Computed values

## bare W(100), one impact of a neutral 25 eV He atom, incident along the normal, on a line that passes 1.29 Å from W at the top and 1.64 Å from W at the top, slab at 0 K, depths below the host's highest atom, negative above it
r²SCAN molecular dynamics results
remark: one trajectory, not a mean
projectile KE after 12.5 fs: 14.27 eV
projectile KE after 15.2 fs: 11.20 eV
projectile KE after 27.4 fs: 13.96 eV
projectile KE after 37.4 fs: 4.70 eV
projectile KE after 38.9 fs: 11.46 eV
projectile KE after 50 fs: 8.89 eV

## clean Pt(111) surface, one impact of a neutral 14.3 eV Xe atom, target at 0 K, bombarded at 45° to the normal, line of incidence 1.53 and 1.54 Å from two Pt atoms in the top surface plane, depth zero at the highest host atom, negative on the vacuum side
r²SCAN molecular dynamics results
remark: one trajectory, not a mean
projectile KE after 86.7 fs: 8.76 eV
projectile KE after 90.3 fs: 8.28 eV
projectile KE after 128.8 fs: 7.59 eV
projectile KE after 184.9 fs: 8.58 eV
projectile KE after 239.8 fs: 8.57 eV
projectile KE after 276.5 fs: 8.52 eV

## bare (100) face of Si with tilted dimers in p(2×2) periodicity, one impact of a neutral 50 eV Ar atom, incident at 75° from the normal, on a line that passes 0.90 Å from Si at the top and 1.96 Å from Si 0.7 Å below the top, slab at 0 K, depths below the host's highest atom, negative above it
r²SCAN molecular dynamics results
remark: one trajectory, not a mean
projectile KE after 0.8 fs: 50.00 eV
projectile KE after 5 fs: 49.94 eV
projectile KE after 9.2 fs: 49.77 eV
projectile KE after 13.4 fs: 49.54 eV
projectile KE after 17.6 fs: 49.43 eV
projectile KE after 21.8 fs: 49.56 eV

## graphite cut parallel to the (0001) plane, one impact of a neutral 14 eV Ar atom, target at 0 K, bombarded at 60° to the normal, line of incidence 1.79 and 1.37 Å from two C atoms in the top surface plane, depth zero at the highest host atom, negative on the vacuum side
r²SCAN molecular dynamics results
remark: one trajectory, not a mean
projectile KE after 1.3 fs: 14.03 eV
projectile KE after 9.2 fs: 13.98 eV
projectile KE after 17.1 fs: 13.80 eV
projectile KE after 25.1 fs: 13.34 eV
projectile KE after 33.3 fs: 12.24 eV
projectile KE after 42 fs: 10.60 eV

## a-SiO₂ with 1.4 free OH/nm², one impact of a neutral 15 eV Ar atom, incident along the normal, aimed at a point 0.1 Å from the middle of the widest gap between the top atoms, on a line that passes 0.78 Å from O 3.4 Å below the top and 1.48 Å from Si 3.7 Å below the top, slab at 0 K, depths below the host's highest atom, negative above it
r²SCAN molecular dynamics results
remark: the total energy wasn't well conserved; one trajectory, not a mean; a learned potential made the glass
projectile KE after 68.8 fs: 0.69 eV
projectile KE after 125.8 fs: 1.85 eV
projectile KE after 166.3 fs: 1.97 eV
projectile KE after 208.3 fs: 1.91 eV
projectile KE after 250.3 fs: 1.93 eV

## bare monoclinic HfO2(-111), one impact of a neutral 35 eV Ar atom, incident along the normal, on a line that passes 0.80 Å from O 1.2 Å below the top and 1.59 Å from Hf 1.2 Å below the top, slab at 0 K, depths below the host's highest atom, negative above it
r²SCAN molecular dynamics results
remark: one trajectory, not a mean
projectile KE after 1 fs: 35.03 eV
projectile KE after 6 fs: 35.05 eV
projectile KE after 11 fs: 34.89 eV
projectile KE after 16 fs: 33.59 eV
projectile KE after 21.3 fs: 27.01 eV
projectile KE after 29.2 fs: 8.80 eV

## rearranged form of amorphous Si3N4 with NH2 and NH, one impact of a neutral 25 eV Ar atom, incident along the normal, aimed at a point 0.1 Å from the highest Si atom, on a line that passes 0.60 Å from H 0.7 Å above the top and 0.66 Å from N at the top, slab at 0 K, depths below the host's highest atom, negative above it
r²SCAN molecular dynamics results
remark: the total energy wasn't well conserved; one trajectory, not a mean; a learned potential made the glass
projectile KE after 1.2 fs: 25.01 eV
projectile KE after 7.1 fs: 24.93 eV
projectile KE after 13 fs: 23.94 eV
projectile KE after 19 fs: 19.15 eV
projectile KE after 24.1 fs: 12.80 eV
projectile KE after 26.5 fs: 10.27 eV

## clean Cu(111) surface, one impact of a neutral 25 eV Cl atom, normal incidence, impact parameters 0.71 and 1.90 Å to two top-layer Cu atoms, slab at 0 K, depth measured from the topmost host atom, positive inward
r²SCAN molecular dynamics results
remark: one trajectory, not a mean
projectile KE after 0.7 fs: 26.75 eV
projectile KE after 5.9 fs: 27.69 eV
projectile KE after 11 fs: 28.10 eV
projectile KE after 16.3 fs: 20.76 eV
projectile KE after 19.1 fs: 11.06 eV
projectile KE after 25.6 fs: 8.36 eV

## ML MoS₂, one impact of a neutral 25 eV He atom, incident along the normal, aimed at a point 0.1 Å from the highest Mo atom, on a line that passes 1.77 Å from S at the top and 1.80 Å from S at the top, slab at 0 K, depths below the host's highest atom, negative above it
r²SCAN molecular dynamics results
remark: one trajectory, not a mean
projectile KE after 0.4 fs: 24.95 eV
projectile KE after 2.3 fs: 24.66 eV
projectile KE after 4.2 fs: 23.45 eV
projectile KE after 6.1 fs: 20.12 eV
projectile KE after 8.3 fs: 15.27 eV
projectile KE after 10.2 fs: 0.36 eV

## bare Si0.5Ge0.5(100), with buckled dimers (p(2×2)), one impact of a neutral 25 eV Ar atom, incident along the normal, on a line that passes 0.68 Å from Ge 4.4 Å below the top and 1.25 Å from Si 5.8 Å below the top, slab at 0 K, depths below the host's highest atom, negative above it
r²SCAN molecular dynamics results
remark: one trajectory, not a mean
projectile KE after 425.2 fs: 1.88 eV

## bare Mo(110), one impact of a neutral 15 eV Ar atom, incident along the normal, aimed at a point 0.1 Å from the highest Mo atom, on a line that passes 0.10 Å from Mo at the top and 1.47 Å from Mo 2.1 Å below the top, slab at 0 K, depths below the host's highest atom, negative above it
r²SCAN molecular dynamics results
remark: one trajectory, not a mean
projectile KE after 1.3 fs: 15.03 eV
projectile KE after 8.9 fs: 15.01 eV
projectile KE after 16.6 fs: 14.91 eV
projectile KE after 24.3 fs: 13.86 eV
projectile KE after 35 fs: 1.25 eV
projectile KE after 55.1 fs: 3.97 eV